First-principles data

We ran r2SCAN+rVV10 on a full inhibitor layer of aniline (bound by aniline + OH* → C6H6N* + H2O) on amorphous WO3 with 4.1 OH per nm² (a model of tungsten's native oxide) (1.46 nm² cell, 2.7 molecules per nm²) (remark: one patch of a glass that a learned potential made; this layer may not form) and found that its highest occupied level of the slab relative to vacuum is -5.33 eV and its LUMO energy of the slab relative to the vacuum level is -4.34 eV.
When the reaction O-H* + SiH2(NEt2)2 → O-SiH(NEt2)2* + H2 (first ligand exchange) on hydroxylated α-cristobalite SiO2(101) (single silanols, 4.9 OH/nm²) (1.63 nm² surface cell) is calculated with r2SCAN+rVV10, the energy of the slab's highest occupied state with respect to vacuum after reaction and desorption of any gaseous byproduct is -5.16 eV, the lowest unoccupied orbital energy of the slab on the vacuum scale after the step, once any gaseous product has left is -1.00 eV and the change in outward dipole moment per cell from the pre-reaction to the post-reaction surface (any gaseous product removed) is 0.55 e Å.
When the etch step (*N)2(*NH)SiF + HF(g) → (*N)2SiF2···*NH2 (HF adding across the Si-N back bond (to *NH)) on β-Si3N4(0001) with 6.0 F and 6.0 NH per nm² (1.50 nm² cell) is calculated with r2SCAN+rVV10 (remark: one edge is a state of the slab's back), the energy of the highest occupied state of the initial slab, referenced to vacuum is -6.26 eV and the LUMO level of the slab before the etch step (E_vac = 0) is -1.67 eV.
We ran r2SCAN+rVV10 on the etch step (*Si)Ge(OH)3 + HCl(g) → *SiH + GeCl(OH)3(g) (HCl breaking the last Ge-Si back bond) on Si(111):H (1 H per top Si) (1.15 nm² supercell) (remark: its k-points omit Γ, so the gap may be too wide) and found that its energy of the highest occupied state of the initial slab, referenced to vacuum is -5.17 eV, its LUMO level of the slab before the etch step (E_vac = 0) is -3.74 eV and its E_HOMO − E_vac of the slab (after the step, any gaseous product desorbed) is -5.05 eV.
We ran r2SCAN+rVV10 on the etch step Br2(g) → Br (on 1 Al) + Br (on 1 O) (Br2 breaking its Br-Br bond) on pristine (0001) facet of α-Al2O3 (1.37 nm² supercell) and found that its energy of the highest occupied state of the initial slab, referenced to vacuum is -6.70 eV, its LUMO level of the slab before the etch step (E_vac = 0) is -1.34 eV and its Δμz per cell (surface with adsorbed products − initial surface, z pointing out of the surface) is -0.68 e Å.
We ran HSE06//r2SCAN+rVV10 on aminated monoclinic HfO2(001), with 3.8 bridging NH2 and 3.8 bridging OH per nm², after replacing 2.8 NH2 per nm² by Br (surface unit cell of 1.05 nm²) (remark: the starting surface has a lower form) and found that its valence band maximum of the slab relative to vacuum is -7.53 eV and its CBM of the slab vs. vacuum is -2.57 eV.
We ran HSE06//r2SCAN+rVV10 on Ge(100)-p(2×2) + 4.7 F/nm², adsorbed on the bare buckled-dimer surface (surface unit cell of 1.28 nm²) (remark: r2SCAN+rVV10 missed its lab check on level shifts) and found that its valence band maximum of the slab relative to vacuum is -6.93 eV and its CBM of the slab vs. vacuum is -5.71 eV.
When a neutral P atom on N's site in clean AlN(11-20) surface (1.07 nm² surface cell) is calculated with r2SCAN+rVV10 (remark: its k-points omit Γ, so the gap may be too wide), the highest occupied level of the slab (with P in the third atomic layer, relative to vacuum) is -5.59 eV, the lowest unoccupied level of the slab (with P in the third atomic layer, relative to vacuum) is -2.12 eV, the highest occupied level of the slab (with P in the fourth atomic layer, relative to vacuum) is -5.62 eV and the lowest unoccupied level of the slab (with P in the fourth atomic layer, relative to vacuum) is -2.06 eV.
We ran r2SCAN+rVV10 on the etch step (*Ge)(*GeH)(*Si)Si(OH) + HF(g) → (*Ge)(*GeH)SiF(OH) + *SiH (HF breaking the Si-Si back bond) on Si0.5Ge0.5(100) with coadsorbed OH (on every dimer Si) and H (on every dimer Ge) in an alternating-side pattern along the row (target Si bound before the step to O at 1.66 Å, another Si at 2.36 Å and two Ge neighbours at 2.40 and 2.47 Å, 2.36 Å bond severed, in-plane cell area 1.22 nm²) (remark: its k-points omit Γ, so the gap may be too wide; one random arrangement of the alloy) and found that its energy of the highest occupied state of the initial slab, referenced to vacuum is -4.73 eV and its LUMO level of the slab before the etch step (E_vac = 0) is -3.24 eV.
We ran HSE06-D3(BJ)//r2SCAN+rVV10 on GaN(0001), with three F for every four top Ga atoms (1.40 nm² cell) (remark: the polar slab has an unscreened field) and found that its valence band maximum of the slab relative to vacuum is -8.77 eV and its CBM of the slab vs. vacuum is -5.46 eV.
We ran r2SCAN+rVV10 on the etch step *AlF + *N + HF(g) + H2O(g) → *AlF-F + *N-H + H2O(g) (HF splitting its H-F bond over AlF and N, with H2O as the proton's relay) on AlN(0001), with three F for every four top Al atoms (at a site with one N that starts bonded to Al at 1.91, Al at 1.93, Al at 1.94 and Al at 1.95 Å, 1.00 nm² cell) (remark: one edge is a state of the slab's back; the polar slab has an unscreened field) and found that its energy of the highest occupied state of the initial slab, referenced to vacuum is -8.38 eV and its LUMO level of the slab before the etch step (E_vac = 0) is -4.91 eV.
When initially pristine wurtzite ZnO(10-10) with HCl adsorbed at 3.0 nm⁻² (surface unit cell of 1.34 nm²) is calculated with HSE06//r2SCAN+rVV10, the valence band maximum of the slab relative to vacuum is -7.55 eV and the CBM of the slab vs. vacuum is -4.94 eV.
When the etch step (*NH)2(*O)SiF + H2O(g) → (*NH)(*O)SiF(OH) + *NH2 (H2O breaking the Si-N back bond) on amorphous Si2N2O with NH2, OH and NH surface densities of 1.7, 3.4 and 3.4 nm⁻², respectively (Si site with initial bond lengths Si–F 1.59 Å, Si–O 1.64 Å, Si–N 1.69 and 1.71 Å, 1.71 Å bond cleaved, 1.18 nm² cell) is calculated with r2SCAN+rVV10 (remark: one patch of a glass that a learned potential made; one site of one small amorphous model; the surface is metastable, as it has a lower form), the energy of the highest occupied state of the initial slab, referenced to vacuum is -5.53 eV, the LUMO level of the slab before the etch step (E_vac = 0) is -1.09 eV, the Δμz per cell (TS − initial surface, z pointing out of the surface) is -0.04 e Å and the partial atomic charge (Hirshfeld) of the reacting N in the transition structure is -0.25 e.
When (10-14) CoCl2 with one additional CoCl2 unit (surface unit cell of 1.49 nm²) is calculated with r2SCAN+rVV10, the valence band maximum of the slab relative to vacuum is -6.52 eV and the CBM of the slab vs. vacuum is -5.66 eV.
We ran r2SCAN+rVV10 on the etch step COF2(g) → COF (on 1 Ga and 1 O) + F (on 2 Zn) (COF2 breaking its C-F bond) on InGaZnO4 (amorphous, clean surface) (1.16 nm² supercell) (remark: one patch of a glass that a learned potential made) and found that its energy of the highest occupied state of the initial slab, referenced to vacuum is -7.24 eV, its LUMO level of the slab before the etch step (E_vac = 0) is -5.32 eV and its Δμz per cell (surface with adsorbed products − initial surface, z pointing out of the surface) is -0.06 e Å.
We ran HSE06-D3(BJ)//r2SCAN+rVV10 on Cu2O(100) slab with 5.6 bridge-bonded OH per nm² (native Cu oxide model) (1.43 nm² surface unit cell) and found that its highest occupied level of the slab relative to vacuum is -4.90 eV and its LUMO energy of the slab relative to the vacuum level is -2.50 eV.